First-principles data

According to HSE03, MgScTiCSn in No. 47 (+0.75% uniaxial deformation along [010]) has an atomic volume of 16.8 Å³/atom.
According to GGA-PBEsol, Cs2SrCl4 in No. 139 has an atomic volume of 38.1 Å³/atom.